Simulation summary

Crystal  Functional  Dipole moment [D]  Orbital energy of the HOMO [eV]  Calculated HOMO/LUMO gap, ΔE_H-L [eV]  E_ZPE [kJ/mol]  Standard absolute molar entropy, 298 K [J/(mol K)]  Harmonic frequency of the mode with the highest IR intensity [1/cm]
gaseous PMe2(CF3)  PBE0-D3(BJ)  2.69  -7.35  7.06  236.9  374  1185